- Ba2 Bi1 K1 O5 in Immm, (100) facet, 8.6 Å film: vdW-DF2 (remark: doubtful: it includes the strain energy of another functional's geometry) surface energy per unit area 0.60 J m⁻²
- Zr2O in P-3m1, (11-20) surface, 4.9 Å film: MS-PBEl DOS within ~0.2 eV of EF 0.793 states/eV per atom
- Ba2 Ga1 Sn4 Zn3 in P-4m2: PET-OMat-S (machine-learned potential) atomic volume 26.8 Å³/atom
- Ga2 In1 Pd8 in Immm, Au atom occupying a Pd lattice site (Au_Pd) (next to 2 Ga, 2 In and 7 Pd), 1 in 24: r2SCAN substitution energy 0.12 eV
- Ag1 Ga2 La1 Rh1 in P4/nmm: PBEsol atomic volume 19.5 Å³/atom
- Al5 Co1 Hf1 in P4/mmm, neutral missing Co atom (v_Co), 28-atom cell, from the pure elements: vdW-DF-cx (remark: doubtful: it includes the strain energy of another functional's geometry) defect formation energy 2.15 eV
- Mo1 Si1 Ti1 in P31m, Nb atom occupying a Ti lattice site (Nb_Ti), 1 in 9: r2SCAN+SOC DOS within ~0.4 eV of EF 0.766 states/eV per atom
- Ir2 O9 P1 W2 in Cm, far pair: r2SCAN DOS within ~0.4 eV of EF 0.310 states/eV per atom, E(pair) − E(isolated defects) 0.987 eV
- Cd2 Dy1 in P6/mmm, (11-20) facet, 4.9 Å film: PBEsol WF 3.65 eV
- Bi1 Ge1 La4 Te2 in P2/m, Gd atom occupying a La lattice site (Gd_La) (next to 1 Bi, 2 Ge and 3 Te), 1 in 16: PBEsol DOS within ~0.4 eV of EF 0.484 states/eV per atom, spin polarization P close to the Fermi level -28.44 %, total spin magnetic moment of the cell 6.955 Bohr magnetons, maximum local spin moment 6.964 Bohr magnetons
- F1 In1 O3 Se1 in P-1: SevenNet-0 (machine-learned potential) atomic volume 15.6 Å³/atom
- Al1 Ga4 In2 Sb7 in Imm2, Te atom occupying a Sb lattice site (Te_Sb) (next to 1 Ga and 3 In), 1 in 14: r2SCAN+SOC (remark: doubtful: it includes the strain energy of another functional's geometry) substitution energy 0.25 eV
- K2 S4 Sb1 Y1 in P2/m, neutral Y on the K site (Y_K) (site 1 of 2), 32-atom cell, from the pure elements: PET-OMat-S (machine-learned potential) defect formation energy -0.10 eV
- Au2 Si2 Th1 in I4/mmm: LDA atomic volume 18.4 Å³/atom
- Pt4 S1 Se4 Te3 in Pm, two-dimensional structure, 1 layer: LDA (remark: doubtful) conduction band minimum below the vacuum level 4.67 eV
- Cu3 Pt1 Zn1 in C2/m, (100) facet, 8.2 Å film: HSE06 (remark: doubtful: it includes the strain energy of another functional's geometry) surface energy per unit area 1.31 J m⁻²